Computed values

Q: What does MACE-MPA-0 (machine-learned potential) give for substitutional sulfur on the oxygen site (SO) (site 1 of 3) in Ba2Hf3O8 (No. 12) (1/16 substitution)?
A: The substitution energy is 3.15 eV.

Task: estimate the HSE12 result for VSn2 (0001) (No. 180) (d_slab = 7.3 Å) (remark: doubtful: it includes the strain energy of another functional's geometry).
Answer: surface energy 0.36 J/m2

Q: What does r2SCAN+D4 give for the (100) surface of Cs2Rb2OAt2 (I4/mmm) (5.7 Å film)?
A: The surface energy is 0.17 J/m2.

Q: What does DFT (r2SCAN) give for Nb3VGa2C2 (11-20) (No. 156) (d_slab = 7.7 Å)?
A: The surface energy is 2.55 J/m2.

Q: What does optB88-vdW give for Au substituting for Ni in Cr3Ni (Pm-3n) (1 in 8) (remark: doubtful: it includes the strain energy of another functional's geometry)?
A: The substitution energy is 1.11 eV.

Task: estimate the DFT-PBEsol result for FeCo2Ni4 (11-20) (No. 160) (d_slab = 6.1 Å).
Answer: mean distance to the nearest neighbour 2.361 Å, distance between the film's outermost nuclei 4.924 Å and shortest distance between two atoms 2.310 Å

Task: estimate the DFT (r2SCAN) result for Zr2GaC (11-20) (No. 166) (d_slab = 8.2 Å).
Answer: density of states within about 0.2 eV of the Fermi level 0.595 states/eV per atom

Q: What does DFT (LDA) give for CaLa2SbN (No. 123)?
A: The density of states within about 0.4 eV of the Fermi level is 0.625 states/eV per atom.

Task: estimate the PET-MAD-S 1.6 (machine-learned potential) result for GeSc2Te4 (No. 119).
Answer: volume 29.5 Å³/atom

Task: estimate the DFT (r2SCAN) result for substitutional manganese on the titanium site (MnTi) in ZrGa2-type TiAl2 (1/12 substitution).
Answer: density of states within about 0.4 eV of the Fermi level 0.449 states/eV per atom, spin polarisation near the Fermi level 0.03 %, net spin moment of the cell 3.063 μB and largest spin moment on one atom 3.377 μB

Task: estimate the optB88-vdW result for a neutral silver vacancy (VAg) (14-fold site) in LaAg6Al2 (No. 123) (calculated in a cell of 36 atoms).
Answer: density of states within about 0.4 eV of the Fermi level 0.458 states/eV per atom

Task: estimate the DFT (r2SCAN) result for substitutional silicon on the phosphorus site (SiP) (site 5 of 5) in In4Al2P5Sb (No. 1) (1/10 substitution) (remark: doubtful: the k-mesh, or the interpolation on it, may be too coarse).
Answer: net spin moment of the cell 0.333 μB and largest spin moment on one atom 0.080 μB

Q: What does rev-vdW-DF2 give for a sheet of Sb6SeTe8 (C2/m) (1 layer)?
A: The hole mass (harmonic mean over directions) is 0.369 m_e.

Q: What does DFT-PBEsol give for Cu substituting for Co in CoAl5 (I4/mcm) (1 in 4)?
A: The lattice constant a is 6.202 Å, the lattice constant c is 9.645 Å, the mean distance from the doped site to its 10 nearest neighbours is 2.584 Å and the change in volume per atom is 1.391 %.

Task: estimate the DFT (r2SCAN) result for Ca3N2 (10-11) (No. 164) (d_slab = 17.8 Å).
Answer: electron affinity 1.29 eV

Task: estimate the r2SCAN+D3(BJ)-ATM+SOC result for Sc6Ru5Ge (001) (No. 71) (d_slab = 13.5 Å).
Answer: work function 4.05 eV

Q: What does r2SCAN+D3(BJ) give for AgOF (010) (No. 12) (d_slab = 9.6 Å)?
A: The ionization potential is 5.65 eV.

Task: estimate the DFT (r2SCAN) result for Ti5Se8 (No. 12).
Answer: lattice constant a 12.03 Å, lattice constant b 7.227 Å and lattice constant c 8.622 Å

Q: What does DFT (r2SCAN) give for Pb4GeTe5 (110) (No. 79) (d_slab = 21.3 Å)?
A: The ionization potential is 4.60 eV.

Task: estimate the DFT-PBEsol result for a neutral platinum vacancy (VPt) in Pt2PdAu9 (No. 123) (calculated in a cell of 24 atoms).
Answer: density of states within about 0.4 eV of the Fermi level 0.391 states/eV per atom

Task: estimate the DFT-PBEsol result for MgYAu2 (P4/mmm).
Answer: volume 19.9 Å³/atom

Q: What does DFT-PBEsol give for SrNiSi2 (No. 160) (remark: without LO-TO splitting)?
A: The highest zone-center phonon is 357 cm-1.

Task: estimate the WC result for Rb2PdAgF6 (No. 139).
Answer: density of states within about 0.4 eV of the Fermi level 0.281 states/eV per atom

Q: What does hybrid DFT (HSE06) give for a neutral nitrogen vacancy (VN) (site 3 of 4) in Zr3WN6 (No. 36) (calculated in a cell of 40 atoms)?
A: The computed widest gap near the Fermi level is 1.823 eV and the computed gap between filled and empty levels is 0.000 eV.